TiMn₂S₆ (C2/m), 2D sheet, 2 layers; PBEsol+DMFT; largest lasting moment of a d shell in the paramagnet 3.139 μB; largest instantaneous moment of a d shell 3.377 μB
Fe3CuSb12 (R-3); PBEsol+DMFT; largest lasting moment of a d shell in the paramagnet 0.469 μB; largest instantaneous moment of a d shell 1.697 μB
D022 WNi₃; PBEsol+DMFT; largest lasting moment of a d shell in the paramagnet 0.056 μB; largest instantaneous moment of a d shell 1.052 μB; mass enhancement of the quasiparticles 1.172
phi-AgIn₂ (I4/mcm), chromium incorporated on the indium sublattice, 1 in 16; PBEsol+DMFT; largest lasting moment of a d shell in the paramagnet 4.599 μB; largest instantaneous moment of a d shell 4.648 μB
ScRuIn (I4mm), (110) slab, 4.7 Å film; PBEsol+DMFT; largest lasting moment of a d shell in the paramagnet 0.139 μB; largest instantaneous moment of a d shell 1.489 μB; mass enhancement of the quasiparticles 1.108
IrCoAl₂ (P4/mmm), (110) slab, 6.2 Å film; PBEsol+DMFT; largest lasting moment of a d shell in the paramagnet 0.371 μB; largest instantaneous moment of a d shell 1.421 μB; mass enhancement of the quasiparticles 1.479
MgV₂Cl₆ (C2/m), neutral chlorine-site vacancy (next to 2 Mg and 1 V), 27-atom cell; PBEsol+DMFT (remark: not the ground state); largest lasting moment of a d shell in the paramagnet 3.860 μB; largest instantaneous moment of a d shell 3.908 μB
NiZn₂O₄ (Imma), neutral oxygen-site vacancy (next to 2 Ni and 2 Zn), 28-atom cell; PBEsol+DMFT; largest lasting moment of a d shell in the paramagnet 0.860 μB; largest instantaneous moment of a d shell 1.337 μB
CoPtAl6 (Cm); PBEsol+DMFT; largest lasting moment of a d shell in the paramagnet 0.634 μB; largest instantaneous moment of a d shell 1.555 μB; mass enhancement of the quasiparticles 1.459
Fe3Ge (Pm-3n), neutral Fe-on-Ge antisite, 32-atom cell; PBEsol+DMFT; largest lasting moment of a d shell in the paramagnet 1.764 μB; largest instantaneous moment of a d shell 2.347 μB
Cu3Au-type MnNi₃, beryllium incorporated on the manganese sublattice, 1 in 8; PBEsol+DMFT; largest lasting moment of a d shell in the paramagnet 3.465 μB; largest instantaneous moment of a d shell 3.641 μB
HfNbMn₂ (Fm-3m), (110) slab, 6.5 Å film; PBEsol+DMFT; largest lasting moment of a d shell in the paramagnet 1.513 μB; largest instantaneous moment of a d shell 2.450 μB; mass enhancement of the quasiparticles 2.240
Fe₂Ir₂Mn₂AlGa (P-4m2); PBEsol+DMFT; largest lasting moment of a d shell in the paramagnet 2.718 μB; largest instantaneous moment of a d shell 3.125 μB
MoIrCo₂ (P4/mmm), silver incorporated on the iridium sublattice, 1 in 8; PBEsol+DMFT; largest lasting moment of a d shell in the paramagnet 0.308 μB; largest instantaneous moment of a d shell 1.766 μB
L12 Ni3Ge (Pm-3m); PBEsol+DMFT; largest lasting moment of a d shell in the paramagnet 0.084 μB; largest instantaneous moment of a d shell 1.004 μB; mass enhancement of the quasiparticles 1.552
NbNi₆In (P4/mmm); PBEsol+DMFT; largest lasting moment of a d shell in the paramagnet 0.060 μB; largest instantaneous moment of a d shell 1.733 μB; mass enhancement of the quasiparticles 1.302
RuIr₃O₈ (R-3), neutral iridium-site vacancy, 24-atom cell; PBEsol+DMFT; largest lasting moment of a d shell in the paramagnet 0.372 μB; largest instantaneous moment of a d shell 1.596 μB
Zr2TiIr2In3 (Amm2); PBEsol+DMFT; largest lasting moment of a d shell in the paramagnet 0.086 μB; largest instantaneous moment of a d shell 1.574 μB; mass enhancement of the quasiparticles 1.040
Ni₅Si (Pmmn), neutral boron interstitial, 24-atom cell; PBEsol+DMFT; largest lasting moment of a d shell in the paramagnet 0.141 μB; largest instantaneous moment of a d shell 1.017 μB
TaNbN₂ (P3m1), oxygen incorporated on the nitrogen sublattice (site 3 of 8), 12.5% O; PBEsol+DMFT; largest lasting moment of a d shell in the paramagnet 0.078 μB; largest instantaneous moment of a d shell 1.573 μB
WTi2SiC4 (P3m1), Ta substituting for W, 1 in 4; PBEsol+DMFT; largest lasting moment of a d shell in the paramagnet 0.067 μB; largest instantaneous moment of a d shell 1.493 μB
V3Ru2Fe2 (R-3m); PBEsol+DMFT; largest lasting moment of a d shell in the paramagnet 1.413 μB; largest instantaneous moment of a d shell 2.198 μB; mass enhancement of the quasiparticles 2.578
NiAu3As8 (R-3), Pd substituting for Au, 16.7% Pd; PBEsol+DMFT; largest lasting moment of a d shell in the paramagnet 0.091 μB; largest instantaneous moment of a d shell 1.036 μB
V4In2CN (P-3m1), Si substituting for C, 1 in 4; PBEsol+DMFT; largest lasting moment of a d shell in the paramagnet 0.284 μB; largest instantaneous moment of a d shell 1.861 μB
Ni₂SbTe₃ (P-3m1), gallium incorporated on the nickel sublattice (next to 6 Te), 1 in 12; PBEsol+DMFT; largest lasting moment of a d shell in the paramagnet 0.107 μB; largest instantaneous moment of a d shell 1.007 μB
ZrNb₂MoS₈ (P3m1), neutral antisite molybdenum on the sulfur sublattice (site 4 of 8), 36-atom cell; PBEsol+DMFT (remark: doubtful: a label or description may not fit the structure that was computed); largest lasting moment of a d shell in the paramagnet 1.878 μB; largest instantaneous moment of a d shell 2.442 μB
NbSeI (F-43m), (001) slab, 10.7 Å film; PBEsol+DMFT; largest lasting moment of a d shell in the paramagnet 0.082 μB; largest instantaneous moment of a d shell 1.650 μB
SrRhAl4Si2 (P4/mmm), Tl substituting for Al, 1 in 16; PBEsol+DMFT; largest lasting moment of a d shell in the paramagnet 0.024 μB; largest instantaneous moment of a d shell 1.076 μB
YFe2Ga2C (P4/mmm), Zr substituting for Y, 1 in 4; PBEsol+DMFT; largest lasting moment of a d shell in the paramagnet 0.471 μB; largest instantaneous moment of a d shell 1.792 μB
Ni₂AuCu (P4mm), (110) slab, 3.8 Å film; PBEsol+DMFT; largest lasting moment of a d shell in the paramagnet 0.653 μB; largest instantaneous moment of a d shell 1.032 μB; mass enhancement of the quasiparticles 4.785
WMoSi3C5 (R3m), B substituting for C (next to 1 Mo and 3 Si), 1 in 20; PBEsol+DMFT; largest lasting moment of a d shell in the paramagnet 0.120 μB; largest instantaneous moment of a d shell 1.732 μB
Mn₂SSe₂ (R-3m); PBEsol+DMFT; largest lasting moment of a d shell in the paramagnet 3.828 μB; largest instantaneous moment of a d shell 3.967 μB